TiMo5 (Cmmm)
functional: PET-OMat-S (machine-learned potential)
G_Hill: 85.97 GPa
isotropic Young's modulus in the Voigt–Reuss–Hill (VRH) scheme: 228.9 GPa
isotropic Poisson ratio (VRH): 0.331
polycrystalline longitudinal sound velocity: 6.058 km/s
polycrystalline transverse sound velocity: 3.045 km/s
Debye characteristic temperature from elastic data: 405.6 K

Cs3RhH6 (Fm-3m)
functional: PET-MAD-S 1.6 (machine-learned potential)
G_Hill: 16.25 GPa
isotropic Young's modulus in the Voigt–Reuss–Hill (VRH) scheme: 39.84 GPa
isotropic Poisson ratio (VRH): 0.226
polycrystalline longitudinal sound velocity: 3.191 km/s
polycrystalline transverse sound velocity: 1.900 km/s
Debye characteristic temperature from elastic data: 235.8 K

MgPb3Sn2S6 (P3m1, no. 156)
functional: PET-OMat-S (machine-learned potential)
G_Hill: 25.93 GPa
isotropic Young's modulus in the Voigt–Reuss–Hill (VRH) scheme: 67.10 GPa
elastic constant C11: 79.80 GPa
elastic constant C12: 33.85 GPa
elastic constant C13: 44.32 GPa
elastic constant C33: 86.86 GPa

Rh2CoSe6 (C2/m, no. 12)
functional: PET-OMat-S (machine-learned potential)
G_Hill: 45.43 GPa
isotropic Young's modulus in the Voigt–Reuss–Hill (VRH) scheme: 116.4 GPa
isotropic Poisson ratio (VRH): 0.281
polycrystalline longitudinal sound velocity: 4.539 km/s
polycrystalline transverse sound velocity: 2.506 km/s
Debye characteristic temperature from elastic data: 312.5 K

Cd2HgS3 (Imm2, no. 44)
functional: r2SCAN
G_Hill: 16.27 GPa
isotropic Young's modulus in the Voigt–Reuss–Hill (VRH) scheme: 44.75 GPa
isotropic Poisson ratio (VRH): 0.375
polycrystalline longitudinal sound velocity: 3.810 km/s
polycrystalline transverse sound velocity: 1.703 km/s

Lu2CrAlO6 (P4/mmm)
functional: CHGNet 0.3.0 (machine-learned potential)
remark: not the ground state
G_Hill: 74.96 GPa
isotropic Young's modulus in the Voigt–Reuss–Hill (VRH) scheme: 199.3 GPa
elastic constant C11: 328.6 GPa
elastic constant C12: 161.3 GPa
elastic constant C13: 110.8 GPa
elastic constant C33: 335.4 GPa

NaAlSTe (I2_12_12_1, no. 24)
functional: PET-OMat-S (machine-learned potential)
G_Hill: 11.78 GPa
isotropic Young's modulus in the Voigt–Reuss–Hill (VRH) scheme: 30.59 GPa
isotropic Poisson ratio (VRH): 0.299
polycrystalline longitudinal sound velocity: 3.644 km/s
polycrystalline transverse sound velocity: 1.952 km/s
Debye characteristic temperature from elastic data: 213.3 K

ZrVFe2Ir2Ga2 (P-4m2)
functional: MACE-MPA-0 (machine-learned potential)
G_Hill: 56.90 GPa
isotropic Young's modulus in the Voigt–Reuss–Hill (VRH) scheme: 154.3 GPa
elastic constant C11: 272.6 GPa
elastic constant C12: 110.4 GPa
elastic constant C13: 165.9 GPa
elastic constant C33: 184.8 GPa

Al3B3N3P2As (P1, no. 1)
functional: PET-OMat-S (machine-learned potential)
G_Hill: 75.02 GPa
isotropic Young's modulus in the Voigt–Reuss–Hill (VRH) scheme: 190.1 GPa
isotropic Poisson ratio (VRH): 0.267
polycrystalline longitudinal sound velocity: 8.388 km/s
polycrystalline transverse sound velocity: 4.728 km/s
Debye characteristic temperature from elastic data: 683.0 K

In5GaAs4Sb2 (P3m1, no. 156)
functional: PET-OMAD-S (machine-learned potential)
G_Hill: 22.23 GPa
isotropic Young's modulus in the Voigt–Reuss–Hill (VRH) scheme: 57.87 GPa
elastic constant C11: 80.17 GPa
elastic constant C12: 33.10 GPa
elastic constant C13: 29.69 GPa
elastic constant C33: 92.38 GPa

CeIrCoSi2 (I-4m2, no. 119)
functional: MACE-MPA-0 (machine-learned potential)
G_Hill: 76.19 GPa
isotropic Young's modulus in the Voigt–Reuss–Hill (VRH) scheme: 194.2 GPa
elastic constant C11: 226.1 GPa
elastic constant C12: 91.67 GPa
elastic constant C13: 104.3 GPa
elastic constant C33: 240.8 GPa

BaFeCoO6 (P312), at 1.5 GPa
functional: HSE06
G_Hill: 44.73 GPa
isotropic Young's modulus in the Voigt–Reuss–Hill (VRH) scheme: 118.4 GPa
elastic constant C11: 208.2 GPa
elastic constant C12: 90.35 GPa
elastic constant C13: 70.85 GPa
elastic constant C33: 146.8 GPa

Zn6SSeTe4 (P3m1)
functional: MACE-MPA-0 (machine-learned potential)
G_Hill: 20.06 GPa
isotropic Young's modulus in the Voigt–Reuss–Hill (VRH) scheme: 52.72 GPa
elastic constant C11: 74.08 GPa
elastic constant C12: 37.50 GPa
elastic constant C13: 27.23 GPa
elastic constant C33: 93.21 GPa

PtAg3 (Pm-3m, no. 221)
functional: MACE-MPA-0 (machine-learned potential)
G_Hill: 38.65 GPa
isotropic Young's modulus in the Voigt–Reuss–Hill (VRH) scheme: 104.2 GPa
elastic constant C11: 143.8 GPa
elastic constant C12: 98.60 GPa
elastic constant C44: 55.35 GPa
isotropic Poisson ratio (VRH): 0.347

Ti3V2Co3 (Immm, no. 71)
functional: MACE-MPA-0 (machine-learned potential)
G_Hill: 56.39 GPa
isotropic Young's modulus in the Voigt–Reuss–Hill (VRH) scheme: 153.3 GPa
isotropic Poisson ratio (VRH): 0.359
polycrystalline longitudinal sound velocity: 6.239 km/s
polycrystalline transverse sound velocity: 2.927 km/s
Debye characteristic temperature from elastic data: 413.9 K

TaMo (C2/m, no. 12)
functional: EAM (force field)
G_Hill: 92.11 GPa
isotropic Young's modulus in the Voigt–Reuss–Hill (VRH) scheme: 242.9 GPa
isotropic Poisson ratio (VRH): 0.319
polycrystalline longitudinal sound velocity: 5.021 km/s
polycrystalline transverse sound velocity: 2.590 km/s
Debye characteristic temperature from elastic data: 337.5 K